Relaxed structures from a DFT study of these cases:
- a 2-atom Ta cluster on monolayer MoSe2
- a single Ta adatom on monolayer MoSe2
- a 3-atom Ta cluster on monolayer MoSe2
- a 4-atom Ta cluster on monolayer MoSe2
- a 5-atom Ta cluster on monolayer MoSe2
- a 6-atom Ta cluster on monolayer MoSe2

They can include metastable forms and reference structures, such as a clean host or a free molecule. Learned potentials proposed many of the starting structures, and made any amorphous part.

A slab (Mo16Se32Ta, net moment 5 μB), relaxed in r2SCAN+rVV10:
49
Lattice="13.2152 0 0 6.6076 11.4447 0 0 0 21.8" pbc="T T F"
Se 1.67 0.943 2.046
Se 4.938 0.943 2.046
Se 8.254 0.951 1.985
Se 11.569 0.951 1.985
Se 3.304 3.816 1.988
Se 6.602 3.811 1.985
Se 9.911 3.815 1.991
Se 13.22 3.812 1.985
Se 4.955 6.676 1.981
Se 8.26 6.682 1.985
Se 11.563 6.682 1.985
Se 14.868 6.676 1.981
Se 6.607 9.537 1.988
Se 13.216 9.537 1.988
Se 16.519 9.537 1.981
Se 9.911 9.558 2.046
Mo 9.911 0.001 3.638
Mo 8.255 2.859 3.645
Mo 11.567 2.859 3.645
Mo 6.608 5.722 3.638
Mo 9.912 5.727 3.645
Mo 13.215 5.722 3.638
Mo 16.519 5.725 3.641
Mo 14.87 8.582 3.641
Mo 18.168 8.582 3.641
Mo 3.304 0 3.717
Mo 4.949 2.887 3.655
Mo 14.873 2.888 3.655
Mo 8.234 8.576 3.655
Mo 11.589 8.576 3.655
Mo 13.235 11.426 3.655
Mo 19.803 11.426 3.655
Se 8.279 0.954 5.305
Se 11.544 0.954 5.305
Se 3.304 3.837 5.319
Se 6.618 3.832 5.305
Se 9.911 3.815 5.298
Se 13.205 3.832 5.305
Se 4.954 6.677 5.296
Se 8.25 6.659 5.305
Se 11.573 6.659 5.305
Se 14.869 6.677 5.296
Se 6.588 9.526 5.319
Se 13.235 9.526 5.319
Se 16.519 9.536 5.296
Se 1.561 1.006 5.402
Se 5.048 1.007 5.403
Se 9.911 9.432 5.401
Ta 3.304 0.001 6.869

A slab (Mo16Se32Ta, net moment 1 μB), relaxed in r2SCAN+rVV10:
49
Lattice="13.2152 0 0 6.6076 11.4447 0 0 0 21.8" pbc="T T F"
Se 13.209 3.751 1.896
Se 11.591 6.692 1.885
Se 14.914 6.702 1.93
Se 9.853 9.563 1.896
Se 13.261 9.565 1.93
Se 11.549 0.945 1.963
Se 1.647 0.951 1.953
Se 4.972 0.962 1.963
Se 8.257 0.972 1.981
Se 3.32 3.824 1.963
Se 6.629 3.827 1.974
Se 9.925 3.858 1.969
Se 4.971 6.665 1.981
Se 8.304 6.666 1.969
Se 6.593 9.529 1.963
Se 16.519 9.537 1.977
Mo 13.241 5.69 3.501
Mo 11.549 8.622 3.502
Mo 6.6 0 3.626
Mo 9.904 -0.001 3.632
Mo 4.969 2.869 3.626
Mo 8.28 2.886 3.631
Mo 11.569 2.867 3.606
Mo 14.866 2.864 3.598
Mo 3.3 5.715 3.626
Mo 6.64 5.727 3.631
Mo 10.012 5.78 3.617
Mo 4.951 8.578 3.632
Mo 8.268 8.586 3.606
Mo 14.869 8.585 3.625
Mo 9.913 11.443 3.598
Mo 19.818 11.442 3.614
Se 13.193 3.848 5.244
Se 9.929 9.502 5.244
Se 1.654 0.955 5.263
Se 4.943 0.957 5.273
Se 8.26 0.973 5.283
Se 11.564 0.963 5.273
Se 3.301 3.802 5.273
Se 6.628 3.827 5.292
Se 9.962 3.878 5.272
Se 4.973 6.667 5.282
Se 8.34 6.688 5.272
Se 14.839 6.687 5.332
Se 6.616 9.534 5.273
Se 13.21 9.507 5.333
Se 16.52 9.538 5.288
Ta 12.243 7.067 5.552
Se 11.121 6.424 7.475

A slab (Mo16Se32Ta, net moment 5 μB), relaxed in PBEsol:
49
Lattice="13.0708 0 0 6.5354 11.3196 0 0 0 21.5617" pbc="T T F"
Se 8.163 0.94 1.937
Se 11.443 0.94 1.937
Se 3.268 3.773 1.94
Se 6.529 3.769 1.937
Se 9.803 3.773 1.945
Se 13.077 3.769 1.937
Se 4.9 6.604 1.935
Se 8.169 6.61 1.937
Se 11.437 6.61 1.937
Se 14.706 6.604 1.935
Se 6.535 9.433 1.94
Se 13.071 9.433 1.94
Se 16.339 9.431 1.935
Se 1.658 0.93 2.001
Se 4.878 0.93 2.001
Se 9.803 9.46 2.001
Mo 9.803 0.001 3.597
Mo 8.164 2.827 3.603
Mo 11.443 2.827 3.603
Mo 4.896 2.854 3.615
Mo 14.71 2.854 3.615
Mo 3.268 5.661 3.602
Mo 6.536 5.66 3.597
Mo 9.803 5.666 3.603
Mo 13.07 5.66 3.597
Mo 4.9 8.489 3.602
Mo 8.145 8.482 3.615
Mo 11.461 8.482 3.615
Mo 14.706 8.489 3.602
Mo 13.089 11.303 3.615
Mo 19.588 11.303 3.615
Mo 3.268 0 3.686
Se 8.19 0.944 5.271
Se 11.416 0.944 5.271
Se 3.268 3.792 5.287
Se 6.547 3.791 5.271
Se 9.803 3.773 5.261
Se 13.059 3.791 5.271
Se 4.9 6.604 5.262
Se 8.16 6.584 5.271
Se 11.447 6.584 5.271
Se 14.706 6.604 5.262
Se 6.519 9.424 5.287
Se 13.087 9.424 5.287
Se 16.338 9.431 5.262
Se 1.532 1.002 5.366
Se 5.004 1.003 5.366
Se 9.803 9.315 5.366
Ta 3.268 0 6.801

A slab (Mo16Se32Ta, net moment 5 μB), relaxed in rev-vdW-DF2:
49
Lattice="13.2148 0 0 6.6074 11.4444 0 0 0 21.7994" pbc="T T F"
Se 1.673 0.942 2.033
Se 4.935 0.942 2.033
Se 8.253 0.951 1.968
Se 11.569 0.951 1.968
Se 3.304 3.816 1.97
Se 6.602 3.811 1.968
Se 9.911 3.815 1.976
Se 13.22 3.811 1.968
Se 4.955 6.676 1.965
Se 8.26 6.682 1.968
Se 11.562 6.682 1.968
Se 14.867 6.676 1.965
Se 6.607 9.537 1.97
Se 13.215 9.537 1.97
Se 16.518 9.536 1.965
Se 9.911 9.561 2.033
Mo 9.911 0.001 3.637
Mo 8.254 2.858 3.644
Mo 11.569 2.858 3.644
Mo 3.304 5.725 3.641
Mo 6.608 5.722 3.637
Mo 9.911 5.729 3.644
Mo 13.214 5.722 3.637
Mo 4.954 8.582 3.64
Mo 14.869 8.582 3.641
Mo 3.304 0 3.723
Mo 4.95 2.888 3.655
Mo 14.872 2.888 3.655
Mo 8.234 8.575 3.655
Mo 11.589 8.575 3.655
Mo 13.235 11.427 3.655
Mo 19.802 11.427 3.655
Se 8.281 0.954 5.321
Se 11.542 0.954 5.321
Se 3.304 3.836 5.335
Se 6.619 3.833 5.321
Se 9.911 3.815 5.311
Se 13.204 3.833 5.321
Se 4.954 6.677 5.311
Se 8.249 6.657 5.321
Se 11.573 6.657 5.321
Se 14.868 6.677 5.311
Se 6.589 9.526 5.335
Se 13.233 9.526 5.335
Se 16.519 9.535 5.311
Se 1.553 1.011 5.418
Se 5.055 1.011 5.418
Se 9.911 9.422 5.418
Ta 3.304 0 6.874

A slab (Mo16Se32Ta2), relaxed in r2SCAN+rVV10:
50
Lattice="13.2152 0 0 6.6076 11.4447 0 0 0 21.8" pbc="T T F"
Se 8.234 0.875 1.875
Se 11.564 0.953 1.949
Se 6.602 3.812 1.885
Se 9.964 3.837 1.882
Se 4.875 6.693 1.875
Se 8.305 6.71 1.882
Se 14.841 6.665 1.94
Se 6.607 9.538 1.949
Se 13.192 9.52 1.94
Se 16.505 9.529 1.939
Se 1.654 0.955 1.97
Se 4.961 0.985 2.003
Se 3.333 3.804 2.003
Se 13.227 3.794 1.97
Se 11.568 6.679 1.958
Se 9.899 9.558 1.97
Mo 8.298 2.829 3.46
Mo 6.599 5.772 3.46
Mo 3.278 0.005 3.64
Mo 1.644 2.836 3.641
Mo 11.541 2.856 3.603
Mo 9.898 5.715 3.582
Mo 13.21 5.711 3.616
Mo 16.502 5.755 3.603
Mo 8.244 8.567 3.603
Mo 11.551 8.585 3.616
Mo 14.848 8.573 3.596
Mo 18.158 8.57 3.583
Mo 13.235 11.413 3.603
Mo 16.501 11.44 3.582
Mo 19.816 11.441 3.62
Mo 5.053 2.917 3.663
Se 8.232 1.007 5.225
Se 4.988 6.625 5.225
Se 16.509 9.531 5.248
Se 1.63 0.941 5.301
Se 5.008 0.943 5.27
Se 11.534 0.942 5.254
Se 9.835 3.817 5.266
Se 13.187 3.803 5.275
Se 3.321 3.865 5.27
Se 8.224 6.609 5.266
Se 11.542 6.663 5.256
Se 14.851 6.688 5.267
Se 6.582 9.518 5.254
Se 9.887 9.519 5.275
Se 13.217 9.517 5.267
Ta 7.064 4.078 5.471
Ta 5.183 2.992 6.795
Se 6.887 3.977 8.148

A slab (Mo16Se32Ta2, net moment 2 μB), relaxed in r2SCAN+rVV10:
50
Lattice="13.2152 0 0 6.6076 11.4447 0 0 0 21.8" pbc="T T F"
Se 1.657 0.895 1.871
Se 11.558 0.895 1.871
Se 4.957 0.964 1.944
Se 8.258 0.964 1.944
Se 6.607 3.838 1.94
Se 13.215 3.82 1.895
Se 3.355 3.889 1.881
Se 9.86 3.889 1.881
Se 6.608 9.526 1.95
Se 4.954 6.7 1.95
Se 8.262 6.7 1.95
Se 11.598 6.655 2.013
Se 14.832 6.655 2.013
Se 9.936 9.536 1.963
Se 13.215 9.545 1.954
Se 16.494 9.536 1.963
Mo 1.701 2.829 3.459
Mo 11.514 2.829 3.459
Mo 3.298 0.024 3.593
Mo 6.608 0.012 3.612
Mo 9.917 0.024 3.593
Mo 13.215 0.007 3.573
Mo 4.948 2.883 3.585
Mo 8.267 2.883 3.585
Mo 3.324 5.728 3.617
Mo 6.608 5.743 3.604
Mo 9.891 5.728 3.617
Mo 8.266 8.595 3.614
Mo 11.596 8.608 3.627
Mo 14.835 8.609 3.627
Mo 18.165 8.595 3.614
Mo 13.215 5.607 3.683
Se 4.95 0.985 5.249
Se 8.265 0.985 5.249
Se 3.237 3.811 5.23
Se 9.978 3.811 5.23
Se 1.611 1.002 5.267
Se 11.604 1.002 5.267
Se 6.608 3.825 5.251
Se 4.971 6.689 5.271
Se 8.244 6.689 5.271
Se 11.539 6.666 5.303
Se 14.892 6.666 5.303
Se 6.608 9.561 5.255
Se 9.915 9.569 5.263
Se 13.215 9.571 5.299
Se 16.515 9.57 5.263
Ta 13.215 3.228 5.462
Ta 13.215 5.418 6.799
Se 13.215 3.414 8.119

A slab (Mo16Se32Ta2, net moment 2 μB), relaxed in r2SCAN+rVV10:
50
Lattice="13.2152 0 0 6.6076 11.4447 0 0 0 21.8" pbc="T T F"
Se 3.309 3.756 1.871
Se 6.609 3.826 1.943
Se 9.911 3.826 1.944
Se 13.21 3.755 1.871
Se 8.259 6.699 1.942
Se 14.867 6.682 1.896
Se 5.008 6.75 1.881
Se 11.511 6.75 1.881
Se 1.652 0.942 1.95
Se 4.98 0.952 1.963
Se 8.26 0.961 1.953
Se 11.539 0.952 1.963
Se 13.25 9.516 2.011
Se 16.484 9.515 2.011
Se 6.606 9.561 1.95
Se 9.913 9.561 1.951
Mo 3.353 5.69 3.459
Mo 13.165 5.689 3.458
Mo 3.31 0.011 3.615
Mo 6.64 0.024 3.626
Mo 9.879 0.024 3.626
Mo 13.209 0.011 3.615
Mo 4.95 2.885 3.593
Mo 8.26 2.873 3.61
Mo 11.569 2.885 3.593
Mo 14.867 2.868 3.573
Mo 6.6 5.744 3.585
Mo 9.919 5.744 3.586
Mo 4.976 8.59 3.617
Mo 8.26 8.605 3.605
Mo 11.543 8.59 3.617
Mo 14.867 8.469 3.683
Se 6.603 3.845 5.249
Se 9.916 3.844 5.249
Se 4.889 6.673 5.229
Se 11.63 6.673 5.23
Se 1.652 0.978 5.255
Se 4.96 0.986 5.263
Se 8.26 0.987 5.298
Se 11.559 0.985 5.263
Se 3.262 3.864 5.267
Se 13.257 3.863 5.267
Se 8.259 6.685 5.251
Se 13.19 9.528 5.302
Se 16.543 9.527 5.302
Se 6.622 9.551 5.271
Se 9.897 9.551 5.271
Ta 14.867 6.089 5.462
Ta 14.865 8.279 6.8
Se 14.865 6.277 8.12

A slab (Mo16Se32Ta2), relaxed in r2SCAN+rVV10:
50
Lattice="13.2152 0 0 6.6076 11.4447 0 0 0 21.8" pbc="T T F"
Se 8.257 0.949 1.984
Se 1.659 0.96 1.988
Se 4.956 0.957 1.993
Se 11.566 0.955 1.977
Se 3.314 3.821 1.998
Se 6.614 3.824 2.043
Se 9.918 3.803 1.976
Se 13.224 3.817 1.988
Se 4.967 6.677 2.043
Se 11.563 6.677 1.978
Se 14.87 6.675 1.993
Se 6.6 9.549 1.976
Se 9.912 9.537 1.979
Se 13.208 9.533 1.998
Se 16.514 9.538 1.984
Se 8.214 6.65 2.067
Mo 6.607 0 3.65
Mo 9.913 0.001 3.637
Mo 13.214 0.006 3.639
Mo 1.659 2.865 3.65
Mo 11.568 2.857 3.639
Mo 9.944 5.695 3.641
Mo 13.21 5.727 3.644
Mo 8.252 8.626 3.641
Mo 14.866 8.583 3.65
Mo 9.913 11.438 3.644
Mo 4.949 2.849 3.665
Mo 8.297 2.842 3.655
Mo 6.559 5.694 3.735
Mo 16.505 5.723 3.665
Mo 11.55 8.576 3.65
Mo 18.173 8.626 3.655
Se 4.946 0.931 5.312
Se 8.273 0.93 5.307
Se 1.651 0.956 5.298
Se 11.568 0.956 5.298
Se 3.301 3.813 5.327
Se 9.937 3.806 5.316
Se 13.217 3.813 5.298
Se 11.567 6.671 5.315
Se 14.843 6.679 5.312
Se 9.908 9.543 5.315
Se 13.208 9.533 5.302
Se 6.613 9.563 5.316
Se 16.505 9.561 5.307
Se 6.647 3.694 5.367
Se 8.333 6.718 5.351
Se 4.87 6.771 5.367
Ta 6.457 5.635 6.974
Ta 8.345 6.724 7.809

A slab (Mo16Se32Ta2), relaxed in r2SCAN+rVV10:
50
Lattice="13.2152 0 0 6.6076 11.4447 0 0 0 21.8" pbc="T T F"
Se 1.653 0.957 1.992
Se 4.953 0.95 1.984
Se 8.262 0.956 1.977
Se 11.57 0.961 1.987
Se 3.31 3.825 2.043
Se 6.613 3.803 1.977
Se 9.92 3.818 1.988
Se 13.225 3.822 1.999
Se 8.26 6.677 1.979
Se 11.566 6.674 1.994
Se 14.877 6.677 2.043
Se 6.608 9.536 1.978
Se 9.904 9.533 1.998
Se 13.21 9.538 1.984
Se 16.511 9.548 1.976
Se 4.912 6.65 2.066
Mo 6.609 0.001 3.637
Mo 9.911 0.007 3.637
Mo 8.265 2.857 3.639
Mo 6.64 5.696 3.642
Mo 9.907 5.727 3.645
Mo 11.563 8.582 3.65
Mo 18.163 8.625 3.641
Mo 6.609 11.439 3.644
Mo 3.303 0 3.65
Mo 1.646 2.849 3.663
Mo 4.992 2.842 3.656
Mo 11.571 2.865 3.65
Mo 13.201 5.721 3.666
Mo 16.472 5.696 3.734
Mo 8.246 8.576 3.65
Mo 14.869 8.626 3.654
Se 1.642 0.931 5.312
Se 4.969 0.93 5.308
Se 8.264 0.956 5.298
Se 11.562 0.956 5.298
Se 6.633 3.806 5.317
Se 9.913 3.813 5.299
Se 13.213 3.812 5.327
Se 8.263 6.671 5.316
Se 11.539 6.679 5.312
Se 6.604 9.543 5.315
Se 9.904 9.533 5.302
Se 13.201 9.561 5.307
Se 16.524 9.564 5.315
Se 3.342 3.693 5.37
Se 5.031 6.718 5.354
Se 14.784 6.769 5.364
Ta 16.374 5.635 6.973
Ta 5.046 6.728 7.81

A slab (Mo16Se32Ta2), relaxed in r2SCAN+rVV10:
50
Lattice="13.2152 0 0 6.6076 11.4447 0 0 0 21.8" pbc="T T F"
Se 8.243 0.944 2.04
Se 11.548 0.948 2.017
Se 1.627 0.96 1.981
Se 4.961 0.966 2.006
Se 3.291 3.821 1.961
Se 6.638 3.831 1.986
Se 9.899 3.804 2.017
Se 13.199 3.806 1.998
Se 4.973 6.686 1.984
Se 8.271 6.69 2.008
Se 11.556 6.652 1.981
Se 14.866 6.663 1.961
Se 6.625 9.54 2.008
Se 9.916 9.54 2.014
Se 13.229 9.536 2.007
Se 16.548 9.556 1.987
Mo 3.275 0.034 3.648
Mo 1.649 2.859 3.644
Mo 4.961 2.915 3.612
Mo 3.305 5.723 3.621
Mo 13.212 5.721 3.644
Mo 11.579 8.542 3.648
Mo 14.916 8.562 3.612
Mo 13.214 0.003 3.666
Mo 8.25 2.86 3.681
Mo 11.555 2.857 3.668
Mo 6.616 5.731 3.654
Mo 9.913 5.72 3.666
Mo 4.967 8.586 3.654
Mo 8.262 8.585 3.677
Mo 13.198 11.435 3.675
Mo 16.513 11.437 3.681
Se 1.63 0.969 5.324
Se 4.863 1.034 5.33
Se 11.561 0.952 5.33
Se 3.301 3.838 5.287
Se 6.594 3.831 5.314
Se 9.909 3.814 5.33
Se 13.221 3.818 5.306
Se 11.566 6.649 5.324
Se 4.95 6.673 5.298
Se 8.261 6.675 5.327
Se 14.886 6.662 5.287
Se 13.238 9.416 5.332
Se 6.607 9.539 5.327
Se 16.526 9.517 5.314
Se 9.97 9.571 5.309
Se 8.242 0.943 5.387
Ta 12.742 11.173 6.995
Ta 10.791 10.05 7.745

A slab (Mo16Se32Ta2), relaxed in r2SCAN+rVV10:
50
Lattice="13.2152 0 0 6.6076 11.4447 0 0 0 21.8" pbc="T T F"
Se 1.657 0.954 2
Se 4.959 0.955 2.008
Se 8.269 0.954 2.007
Se 11.569 0.955 1.995
Se 3.289 3.821 1.981
Se 6.612 3.822 2.007
Se 9.911 3.815 2.004
Se 13.212 3.812 2.004
Se 4.954 6.677 1.993
Se 8.262 6.68 1.996
Se 11.559 6.675 2.004
Se 14.865 6.675 2
Se 6.611 9.539 1.998
Se 9.914 9.542 2
Se 13.213 9.524 1.983
Se 16.519 9.534 1.993
Mo 4.925 2.891 3.643
Mo 13.228 11.407 3.645
Mo 0.003 0.004 3.655
Mo 1.655 2.864 3.659
Mo 8.267 2.864 3.66
Mo 11.561 2.859 3.661
Mo 3.301 5.717 3.654
Mo 6.607 5.747 3.653
Mo 9.908 5.721 3.661
Mo 13.213 5.722 3.657
Mo 8.264 8.584 3.656
Mo 11.567 8.586 3.659
Mo 14.861 8.584 3.655
Mo 18.168 8.582 3.65
Mo 9.901 11.439 3.663
Mo 16.541 11.432 3.652
Se 8.27 0.93 5.317
Se 11.573 0.95 5.317
Se 1.646 0.955 5.318
Se 4.959 0.957 5.315
Se 3.29 3.822 5.33
Se 6.591 3.833 5.315
Se 9.918 3.819 5.326
Se 13.215 3.815 5.316
Se 4.949 6.685 5.312
Se 8.261 6.686 5.317
Se 11.564 6.676 5.316
Se 14.867 6.676 5.312
Se 6.607 9.537 5.307
Se 9.909 9.532 5.319
Se 13.215 9.523 5.33
Se 16.524 9.527 5.312
Ta 6.567 1.89 7.16
Ta 6.192 1.744 9.342

A slab (Mo16Se32Ta2), relaxed in r2SCAN+rVV10:
50
Lattice="13.2152 0 0 6.6076 11.4447 0 0 0 21.8" pbc="T T F"
Se 8.257 0.977 1.946
Se 11.541 6.666 1.945
Se 14.882 6.664 1.939
Se 13.21 9.54 1.918
Se 16.536 9.531 1.939
Se 4.947 0.973 1.953
Se 3.257 3.79 2.038
Se 6.61 3.817 1.992
Se 4.96 6.674 1.985
Se 8.259 6.673 1.992
Se 9.89 9.536 1.953
Se 6.605 9.59 2.038
Se 1.624 0.97 2.08
Se 11.587 0.974 2.084
Se 9.971 3.78 2.065
Se 13.21 3.784 2.084
Mo 6.606 0 3.589
Mo 4.959 2.859 3.649
Mo 6.606 5.723 3.649
Mo 16.518 5.731 3.644
Mo 13.214 5.789 3.597
Mo 8.262 8.582 3.649
Mo 11.562 8.585 3.588
Mo 14.864 8.585 3.58
Mo 18.163 8.58 3.643
Mo 9.963 11.415 3.627
Mo 16.461 11.412 3.597
Mo 8.252 2.854 3.655
Mo 9.914 5.732 3.655
Mo 13.21 0.004 3.761
Mo 11.596 2.842 3.787
Mo 14.86 2.864 3.761
Se 13.217 9.536 5.237
Se 5.004 0.938 5.281
Se 8.218 0.929 5.278
Se 3.348 3.845 5.342
Se 6.606 3.817 5.309
Se 9.875 3.836 5.345
Se 4.952 6.678 5.303
Se 8.257 6.676 5.309
Se 11.564 6.725 5.277
Se 14.87 6.728 5.269
Se 6.604 9.484 5.341
Se 9.95 9.503 5.281
Se 16.476 9.509 5.269
Se 1.826 0.853 5.385
Se 11.386 0.829 5.466
Se 13.235 4.032 5.466
Ta 13.237 1.895 6.689
Ta 12.694 2.202 8.947

A slab (Mo16Se32Ta2), relaxed in PBEsol:
50
Lattice="13.0708 0 0 6.5354 11.3196 0 0 0 21.5617" pbc="T T F"
Se 4.902 0.947 1.944
Se 8.165 0.94 1.937
Se 11.44 0.945 1.93
Se 1.64 0.95 1.941
Se 3.279 3.78 1.949
Se 9.809 3.76 1.925
Se 13.08 3.775 1.941
Se 11.438 6.603 1.928
Se 14.708 6.602 1.944
Se 6.527 9.445 1.925
Se 9.804 9.434 1.928
Se 16.334 9.431 1.937
Se 6.544 3.793 2.005
Se 4.923 6.601 2.005
Se 8.119 6.574 2.029
Se 13.061 9.428 1.951
Mo 6.532 0.001 3.608
Mo 9.804 0.001 3.595
Mo 13.069 0.004 3.598
Mo 1.643 2.835 3.61
Mo 4.894 2.817 3.622
Mo 8.209 2.812 3.618
Mo 11.44 2.826 3.598
Mo 9.838 5.627 3.601
Mo 13.066 5.664 3.602
Mo 16.324 5.66 3.622
Mo 8.159 8.536 3.601
Mo 11.419 8.479 3.608
Mo 14.704 8.486 3.608
Mo 17.976 8.533 3.618
Mo 9.804 11.313 3.602
Mo 6.49 5.634 3.717
Se 1.633 0.945 5.263
Se 4.89 0.92 5.278
Se 8.184 0.916 5.274
Se 11.44 0.945 5.263
Se 6.575 3.633 5.337
Se 3.268 3.773 5.292
Se 9.827 3.766 5.29
Se 13.072 3.771 5.263
Se 11.443 6.596 5.283
Se 14.679 6.605 5.278
Se 4.8 6.708 5.337
Se 8.262 6.657 5.304
Se 9.8 9.441 5.283
Se 13.061 9.427 5.265
Se 6.542 9.457 5.29
Se 16.322 9.459 5.274
Ta 6.432 5.6 6.896
Ta 8.27 6.661 7.754

A slab (Mo16Se32Ta2), relaxed in rev-vdW-DF2:
50
Lattice="13.2148 0 0 6.6074 11.4444 0 0 0 21.7994" pbc="T T F"
Se 1.658 0.96 1.97
Se 4.957 0.956 1.973
Se 8.256 0.951 1.967
Se 11.565 0.955 1.96
Se 3.314 3.821 1.979
Se 6.615 3.83 2.034
Se 9.918 3.805 1.958
Se 13.223 3.817 1.97
Se 4.973 6.675 2.034
Se 11.562 6.676 1.962
Se 14.869 6.676 1.973
Se 6.602 9.548 1.958
Se 9.911 9.536 1.962
Se 13.206 9.532 1.982
Se 16.514 9.536 1.967
Se 8.213 6.649 2.061
Mo 6.605 0.001 3.648
Mo 9.912 0 3.635
Mo 13.213 0.005 3.637
Mo 1.66 2.866 3.648
Mo 11.567 2.857 3.637
Mo 9.947 5.692 3.645
Mo 13.211 5.727 3.642
Mo 8.25 8.629 3.645
Mo 11.546 8.574 3.649
Mo 14.866 8.58 3.648
Mo 9.913 11.439 3.642
Mo 4.949 2.845 3.661
Mo 8.299 2.842 3.657
Mo 16.501 5.724 3.661
Mo 18.174 8.627 3.657
Mo 6.561 5.696 3.751
Se 4.945 0.93 5.328
Se 8.274 0.927 5.324
Se 1.651 0.956 5.311
Se 11.567 0.956 5.311
Se 3.303 3.814 5.338
Se 9.938 3.804 5.337
Se 13.217 3.813 5.311
Se 11.572 6.67 5.332
Se 14.841 6.678 5.328
Se 9.911 9.548 5.332
Se 13.206 9.532 5.315
Se 6.611 9.565 5.337
Se 16.503 9.563 5.324
Se 6.646 3.678 5.383
Se 8.341 6.723 5.363
Se 4.856 6.777 5.383
Ta 6.473 5.644 6.982
Ta 8.315 6.708 7.848

A slab (Mo16Se32Ta2, net moment 2 μB), relaxed in PBEsol:
50
Lattice="13.0708 0 0 6.5354 11.3196 0 0 0 21.5617" pbc="T T F"
Se 4.896 0.963 1.904
Se 8.175 0.964 1.905
Se 6.536 3.775 1.948
Se 4.903 6.603 1.947
Se 8.168 6.602 1.948
Se 11.422 6.588 1.905
Se 14.718 6.588 1.904
Se 9.784 9.428 1.904
Se 13.071 9.433 1.876
Se 16.358 9.429 1.904
Se 1.604 0.96 2.029
Se 11.468 0.962 2.029
Se 3.218 3.745 1.996
Se 9.854 3.744 1.999
Se 13.07 3.737 2.029
Se 6.535 9.49 1.996
Mo 6.536 -0.001 3.549
Mo 11.438 8.49 3.549
Mo 14.704 8.49 3.548
Mo 4.904 2.825 3.611
Mo 8.166 2.825 3.612
Mo 6.535 5.66 3.613
Mo 9.806 5.666 3.612
Mo 13.071 5.718 3.575
Mo 16.335 5.666 3.611
Mo 8.175 8.49 3.611
Mo 17.966 8.49 3.611
Mo 9.856 11.289 3.577
Mo 16.288 11.291 3.575
Mo 13.07 0.007 3.722
Mo 11.446 2.825 3.725
Mo 14.698 2.827 3.722
Se 4.949 0.922 5.248
Se 8.124 0.921 5.248
Se 11.434 6.653 5.248
Se 14.708 6.654 5.247
Se 9.845 9.403 5.248
Se 13.071 9.433 5.208
Se 16.296 9.404 5.247
Se 3.309 3.798 5.315
Se 6.535 3.773 5.276
Se 9.762 3.797 5.316
Se 4.9 6.604 5.276
Se 8.169 6.604 5.276
Se 6.535 9.384 5.316
Se 1.81 0.842 5.361
Se 11.259 0.837 5.37
Se 13.074 3.98 5.369
Ta 13.069 1.888 6.697
Ta 13.007 1.925 8.973

A slab (Mo16Se32Ta2, net moment 2 μB), relaxed in rev-vdW-DF2:
50
Lattice="13.2148 0 0 6.6074 11.4444 0 0 0 21.7994" pbc="T T F"
Se 1.658 0.95 1.985
Se 4.955 0.956 1.981
Se 8.258 0.956 1.982
Se 11.559 0.952 1.994
Se 3.317 3.821 1.969
Se 6.611 3.814 1.989
Se 9.908 3.817 1.977
Se 13.214 3.819 1.993
Se 4.955 6.676 1.987
Se 8.262 6.673 1.989
Se 11.56 6.676 1.982
Se 14.866 6.676 1.979
Se 6.609 9.523 1.97
Se 9.909 9.537 1.981
Se 13.212 9.538 1.986
Se 16.518 9.537 1.979
Mo 1.682 2.873 3.642
Mo 6.613 11.414 3.643
Mo 6.605 0.007 3.655
Mo 4.953 2.865 3.658
Mo 8.267 2.863 3.661
Mo 11.54 2.875 3.655
Mo 3.302 5.717 3.656
Mo 6.608 5.722 3.659
Mo 9.913 5.715 3.661
Mo 13.214 5.747 3.657
Mo 4.959 8.588 3.656
Mo 8.255 8.584 3.658
Mo 11.556 8.582 3.655
Mo 14.871 8.581 3.653
Mo 9.925 11.436 3.656
Mo 16.497 11.432 3.658
Se 11.553 0.93 5.32
Se 1.648 0.957 5.337
Se 4.959 0.955 5.332
Se 8.248 0.953 5.335
Se 3.314 3.82 5.341
Se 6.608 3.815 5.332
Se 13.232 3.834 5.322
Se 4.954 6.677 5.33
Se 8.259 6.675 5.333
Se 11.558 6.686 5.335
Se 14.873 6.685 5.332
Se 6.608 9.526 5.341
Se 9.911 9.533 5.332
Se 13.213 9.538 5.321
Se 16.513 9.527 5.332
Se 9.904 3.819 5.351
Ta 13.109 1.962 7.169
Ta 12.649 2.179 9.331

A slab (Mo16Se32Ta3, net moment 1 μB), relaxed in r2SCAN+rVV10:
51
Lattice="13.2152 0 0 6.6076 11.4447 0 0 0 21.8" pbc="T T F"
Se 1.632 0.933 1.938
Se 8.281 0.938 1.942
Se 4.958 0.954 1.914
Se 3.314 3.844 1.937
Se 6.601 3.845 1.939
Se 9.881 9.527 1.938
Se 13.242 9.527 1.941
Se 9.929 3.828 2.035
Se 13.204 3.823 2.033
Se 4.954 6.683 2.012
Se 11.562 6.655 2.036
Se 6.601 9.534 2.011
Se 16.52 9.535 2.013
Se 11.564 1.013 2.063
Se 8.311 6.647 2.066
Se 14.813 6.644 2.067
Mo 3.308 0.001 3.583
Mo 6.604 0.002 3.586
Mo 1.73 2.821 3.589
Mo 8.19 2.829 3.595
Mo 4.957 2.857 3.585
Mo 11.56 8.663 3.591
Mo 0.024 0.004 3.661
Mo 9.888 0.006 3.662
Mo 11.567 2.947 3.711
Mo 3.313 5.695 3.662
Mo 6.598 5.698 3.661
Mo 9.987 5.679 3.723
Mo 13.137 5.674 3.717
Mo 8.275 8.603 3.661
Mo 14.849 8.602 3.664
Mo 18.169 8.585 3.676
Se 4.956 0.953 5.236
Se 1.707 0.935 5.278
Se 8.207 0.937 5.28
Se 3.349 3.777 5.283
Se 6.563 3.78 5.284
Se 4.954 6.665 5.324
Se 8.258 6.676 5.345
Se 6.616 9.544 5.324
Se 16.508 9.543 5.325
Se 9.92 9.594 5.281
Se 13.203 9.592 5.282
Se 11.564 0.956 5.351
Se 14.866 6.674 5.357
Se 9.701 3.693 5.457
Se 13.431 3.688 5.452
Se 11.561 6.92 5.461
Ta 11.556 3.26 7.011
Ta 10.288 5.501 7.033
Ta 12.863 5.523 7.01
